Compound & System & Method & Remark & Shortest bond from adsorbate Si to surface C [Å] \\
\hline
SiH3(NMe2) adsorbed on bare TiC(100) & coverage 0.82 per nm², intact & vdW-DF2 & at best metastable, as a reacted form is lower in r2SCAN+rVV10 & 1.88 \\